rev-vdW-DF2 run on triclinic PN2Cl5 in P1, #1 finished: formation enthalpy = -0.54 eV per atom
PET-OMAD-S+D3(BJ) (machine-learned potential) run on CdHg3S4 in R3m, +1.6% uniaxial strain along [1-100] finished: volume = 24.5 Å^3/atom
HSE06+D3(BJ) run on hexagonal Sn3Se4Te2 in P-6m2, #187 (remark: doubtful: it includes the strain energy of another functional's geometry) finished: formation enthalpy = -0.10 eV per atom
LDA run on triclinic C12H8N2Se4 in P-1, #2 finished: me* = 0.50 m_e
HSE06+D3 run on orthorhombic CH4N2Se in Pmc21, #26 finished: calculated minimum vertical band gap = 4.036 eV
MACE-MPA-0 (machine-learned potential) run on orthorhombic Mo-Mn compound MoMn3 in Cmcm, #63 finished: bulk modulus B = 126 GPa
HSE06 run on trigonal cesium yttrium scandium sulfide (Cs2YScS4) in P-3m1, #164 finished: bulk modulus B = 46 GPa
QSGW run on GaInPAs in Pmm2, at 1 GPa finished: calculated minimum vertical band gap = 1.567 eV